formula	functional	shortest interfacial B–Rh bond, adsorbate B to surface Rh [Å]	shortest interfacial Cl–Rh bond, adsorbate Cl to surface Rh [Å]	intra-adsorbate B–Cl bond length [Å]
BCl on Rh(211)	rev-vdW-DF2	2.16	2.68	1.85